Calculated properties

Formula; System; Method; Remark; log10 k_des (s⁻¹) at 200 °C; log10 k_des (s⁻¹) at 300 °C; log10 k_des (s⁻¹) at 400 °C
AlH2Br adsorbed on the Al/Sc-terminated Al3Sc(111) surface; -; detailed balance with unit sticking on RPBE//rev-vdW-DF2; "the same calculation in rev-vdW-DF2 missed its lab check on binding energies; some starts fell apart, so it may be short-lived"; 5.4; 7.3; 8.6
surface-bound MoOCl3 on (001)-oriented, Mo/N-terminated beta-phase Mo2N; -; detailed balance with unit sticking on rev-vdW-DF2; this method missed its lab check on binding energies; -39.4; -29.1; -21.8
cyclo[CH(SiH3)CHCHCHCH] adsorbed on Co/Si-terminated CoSi2(110); -; detailed balance with unit sticking on optB88-vdW//rev-vdW-DF2; the same calculation in rev-vdW-DF2 missed its lab check on binding energies; 4.6; 7.0; 8.7
Mo(CH2CHCH2)Cp(CO)2 adsorbed on Mo(110); -; detailed balance with unit sticking on optB88-vdW//rev-vdW-DF2; the same calculation in rev-vdW-DF2 missed its lab check on binding energies; -32.4; -23.2; -16.7
adsorbed CH3CHCHC(CH3)O on Al-terminated θ-CuAl2(001); -; detailed balance with unit sticking on rev-vdW-DF2; this method missed its lab check on binding energies; -5.7; -1.4; 1.6
O2 on Si-terminated h-MoSi2(10-11); -; detailed balance with unit sticking on r²SCAN+rVV10//rev-vdW-DF2; the same calculation in rev-vdW-DF2 missed its lab check on binding energies; -13.5; -8.3; -4.7
H2(ads) on Ni(111); -; detailed balance with unit sticking on r²SCAN+rVV10//rev-vdW-DF2; the same calculation in rev-vdW-DF2 missed its lab check on binding energies; 10.9; 11.4; 11.7
CO on Si-terminated Mo3Si(110); -; detailed balance with unit sticking on rev-vdW-DF2; this method missed its lab check on binding energies; -1.4; 1.5; 3.6
Si2Cl6 adsorbed on C54-TiSi2(111) with Si termination; -; detailed balance with unit sticking on rev-vdW-DF2; this method missed its lab check on binding energies; 12.4; 13.1; 13.6
cyclo[CH2CH2CH2CHCH] ring on the Ru/Si termination of CsCl-type RuSi(110); -; detailed balance with unit sticking on optB88-vdW//rev-vdW-DF2; the same calculation in rev-vdW-DF2 missed its lab check on binding energies; 7.4; 9.2; 10.4
dmbd adsorbed on Al-terminated RuAl(100); dmbd: 2,3-dimethylbutadiene; detailed balance with unit sticking on optB88-vdW//rev-vdW-DF2; the same calculation in rev-vdW-DF2 missed its lab check on binding energies; -3.9; -0.1; 2.6
Al(EtCp) adsorbed on Al/Co-terminated CoAl(110); -; detailed balance with unit sticking on optB88-vdW//rev-vdW-DF2; the same calculation in rev-vdW-DF2 missed its lab check on binding energies; -15.1; -9.4; -5.4
PhEt adsorbed on Ru(10-15); PhEt: ethylbenzene; detailed balance with unit sticking on r²SCAN+rVV10//rev-vdW-DF2; the same calculation in rev-vdW-DF2 missed its lab check on binding energies; -15.4; -9.5; -5.5
Al(CH3)2F on Al-terminated Al3Ti(110); -; detailed balance with unit sticking on rev-vdW-DF2; "this method missed its lab check on binding energies; some starts fell apart, so it may be short-lived"; 4.0; 6.3; 7.9
CpH/Rh(211); -; detailed balance with unit sticking on rev-vdW-DF2; this method missed its lab check on binding energies; -11.1; -6.1; -2.6
atomic Cl adsorbed on N-terminated ε-TaN(10-11); -; detailed balance with unit sticking on RPBE//rev-vdW-DF2; the same calculation in rev-vdW-DF2 missed its lab check on binding energies; -30.6; -22.8; -17.3
WOI adsorbed on W(110); -; detailed balance with unit sticking on optB88-vdW//rev-vdW-DF2; the same calculation in rev-vdW-DF2 missed its lab check on binding energies; -52.8; -40.3; -31.5
AlCl(ads) on Co(0001); -; detailed balance with unit sticking on RPBE//rev-vdW-DF2; the same calculation in rev-vdW-DF2 missed its lab check on binding energies; -7.7; -3.7; -0.9
MeCpH adsorbed on Pt(111); MeCpH: 1-methylcyclopentadiene; detailed balance with unit sticking on r²SCAN+rVV10//rev-vdW-DF2; the same calculation in rev-vdW-DF2 missed its lab check on binding energies; -11.1; -5.8; -2.1
CH3CHO adsorbed on Cu(111); -; detailed balance with unit sticking on rev-vdW-DF2; this method missed its lab check on binding energies; 12.5; 13.0; 13.2
NH3 adsorbed on Al-terminated Al3Ta(110); -; detailed balance with unit sticking on optB88-vdW//rev-vdW-DF2; the same calculation in rev-vdW-DF2 missed its lab check on binding energies; 6.7; 8.1; 9.0
MoOCl4 adsorbed on Si-terminated Mo5Si3(110); -; detailed balance with unit sticking on optB88-vdW//rev-vdW-DF2; the same calculation in rev-vdW-DF2 missed its lab check on binding energies; -16.7; -10.6; -6.3
CH3C(CH2)NH2 adsorbed on the Ni/Si-terminated NiSi(111) surface; -; detailed balance with unit sticking on rev-vdW-DF2; this method missed its lab check on binding energies; -4.5; -0.4; 2.5
CO adsorbed on the Al/Rh-terminated RhAl(110) surface; -; detailed balance with unit sticking on r²SCAN+rVV10//rev-vdW-DF2; the same calculation in rev-vdW-DF2 missed its lab check on binding energies; -5.5; -1.9; 0.7
TiI4 adsorbed on Si/Ti-terminated Ti5Si3(0001); -; detailed balance with unit sticking on r²SCAN+rVV10//rev-vdW-DF2; "the same calculation in rev-vdW-DF2 missed its lab check on binding energies; run without spin, with rev-vdW-DF2's change with spin added; the program warned about an electronic state; some starts fell apart, so it may be short-lived"; -21.4; -14.7; -10.0
IrCp(CO)2 adsorbed on Al/Ir-terminated IrAl(110); -; detailed balance with unit sticking on rev-vdW-DF2; this method missed its lab check on binding energies; -11.2; -6.0; -2.4
NHNH(ads) on Ir(211); -; detailed balance with unit sticking on r²SCAN+rVV10//rev-vdW-DF2; the same calculation in rev-vdW-DF2 missed its lab check on binding energies; -17.0; -11.1; -7.0
SiBr2 adsorbed on Si-terminated ZrSi2(021) (axes c < a < b); -; detailed balance with unit sticking on optB88-vdW//rev-vdW-DF2; "the same calculation in rev-vdW-DF2 missed its lab check on binding energies; some starts fell apart, so it may be short-lived"; -6.9; -2.8; 0.1
N2H4 adsorbed on the N/Ti-terminated TiN(100) surface; -; detailed balance with unit sticking on rev-vdW-DF2; this method missed its lab check on binding energies; 6.3; 8.1; 9.3
H2 adsorbed on the Hf/N-terminated HfN(100) surface; -; detailed balance with unit sticking on r²SCAN+rVV10//rev-vdW-DF2; "the same calculation in rev-vdW-DF2 missed its lab check on binding energies; the program warned about an electronic state"; 11.7; 11.9; 12.1